Computed values

r2SCAN meta-GGA run on Cu2NiPd [R-3m, rhombohedral], (11-20) surface, 6.5 Å film finished: total magnetic moment per atom = 0.19 μB per atom